First-principles data

| crystal | system | theory | remark | result |
|---|---|---|---|---|
| Bi at the Σ19 (116)[1-10] symmetric tilt grain boundary in bcc Mo | one solute atom per 0.61 nm² | RPBE | only its sign in r2SCAN was checked against measurements | Rice-Wang change in the work of separation per solute atom (negative if embrittling) (solute left where the cleavage finds it) -1.64 eV |
| Ti solute atom at the [001] symmetric tilt Σ5 (310) grain boundary in face-centred cubic Al | 1.01 nm² per solute atom | DFT (PBEsol) | only its sign in r2SCAN was checked against measurements; may depend on the cell's size | Rice-Wang change in the work of separation per solute atom (negative if embrittling) (solute at its most stable site on either fracture surface) 0.14 eV |
| Mo at the Rh(111)/TaN(0001) coincidence interface with N-terminated WC-type TaN | one solute per 1.00 nm² of interface, lattice-matched at 16:13 surface cells with a 13.9° twist, mismatch strain of 1.5% and 1.5% taken up by TaN | DFT (PBEsol) | the same calculation in r2SCAN missed its lab check; an idealized interface, with no sites tried inside the TaN; the fracture surfaces are metastable | Rice-Wang change in the work of separation per solute atom (negative if embrittling) (solute on the Rh fracture surface) 0.18 eV |
| Pd at the Cu(111)/Al-terminated wurtzite AlN(0001) coincidence interface | one solute per 0.72 nm² of interface, lattice-matched at 13:9 surface cells with a 13.9° twist, mismatch strain of -2.2% and -2.2% taken up by AlN | RPBE | the same calculation in r2SCAN missed its lab check; an idealized interface, with no sites tried inside the AlN; the conductor would break within itself first; includes a transfer of charge that parted faces wouldn't have | Rice-Wang change in the work of separation per solute atom (negative if embrittling) (solute on the AlN fracture surface) -0.86 eV |
| Ge replacing Cu at the Σ5 (310) symmetric tilt boundary about [001] in the θ phase CuAl2 | 0.91 nm² per solute atom | RPBE | not checked against measurements | Rice-Wang change in the work of separation per solute atom (negative if embrittling) (solute at its most stable site on either fracture surface) -1.16 eV |
| interstitial boron at the coincidence interface of MoSi2(110) (tetragonal) with Ti(0001) | area per solute 0.71 nm², surface cell ratio 4:9, relative rotation 0.1°, residual Ti strain 2.8% / 2.5% | r2SCAN meta-GGA | this method missed its lab check; an idealized interface, with no sites tried inside the Ti; a lower, rearranged form isn't counted; the conductor would break within itself first | Rice-Wang change in the work of separation per solute atom (negative if embrittling) (solute on the MoSi2 fracture surface) 0.70 eV; change in the work of separation per area (solute on the MoSi2 fracture surface) 0.16 J/m² |
| Ag at the Mo(110)/TaN(0001) coincidence interface with N-terminated WC-type TaN | one solute per 1.05 nm² of interface, lattice-matched at 15:14 surface cells with a 0.4° twist, mismatch strain of 1.4% and -0.7% taken up by TaN | RPBE | the same calculation in r2SCAN missed its lab check; an idealized interface, with no sites tried inside the TaN; the fracture surfaces are metastable | Rice-Wang change in the work of separation per solute atom (negative if embrittling) (solute on the Mo fracture surface) -1.90 eV |
| F at the Σ7 (0001) twist grain boundary in hcp Ru | one solute atom per 1.33 nm² | RPBE | only its sign in r2SCAN was checked against measurements | Rice-Wang change in the work of separation per solute atom (negative if embrittling) (solute left where the cleavage finds it) -2.31 eV |